PBEsol gives the (11-20) ordered InP0.25Sb0.75 surface (R3m) (4.5-Å-thick slab) a surface energy of 0.37 J m⁻².

PBEsol predicts that the (10-10) surface of Ba3MnSb2O6 (P-3m1) (5.0 Å film) has a surface energy of 0.69 J m⁻².

r2SCAN gives the (100) surface of WPd3 (Pmmn) (6.8 Å film) a surface energy of 2.05 J m⁻².

HSE06 gives the (1 0 0) ScAuAg surface (P4/nmm) (7.0-Å-thick slab) (remark: doubtful: it includes the strain energy of another functional's geometry) a surface energy of 1.57 J m⁻².

HSE06 gives the (10-10) FePt2 surface (P-62m) (19.1-Å-thick slab) (remark: doubtful: it includes the strain energy of another functional's geometry) a surface energy of 1.76 J m⁻².

HSE06 gives the (1 0 0) Ir8Rh2Co surface (C2/m) (13.2-Å-thick slab) (remark: doubtful: it includes the strain energy of another functional's geometry) a surface energy of 3.08 J m⁻².

PBEsol predicts that the (10-10) surface of CaLa2Ag6 (P6/mmm) (7.1 Å film) has a surface energy of 1.10 J m⁻².

PBEsol predicts that the (0 1 0) VNiGe surface (P2_1/m) (10.1-Å-thick slab) has a surface energy of 2.19 J m⁻².

HSE06 gives the (11-20) IrCo4Ag3 surface (P3m1) (4.0-Å-thick slab) (remark: doubtful: it includes the strain energy of another functional's geometry) a surface energy of 1.45 J m⁻².

HSE06 gives the (1 0 0) SrAc2S2H4 surface (I4/mmm) (4.2-Å-thick slab) a surface energy of 0.68 J m⁻².

r2SCAN predicts that the (100) surface of Ca2CdAsSb (Cmc21) (8.8 Å film) has a surface energy of 0.83 J m⁻².

r2SCAN gives the (0 0 1) Au2Ag8In surface (C2/m) (18.7-Å-thick slab) a surface energy of 1.13 J m⁻².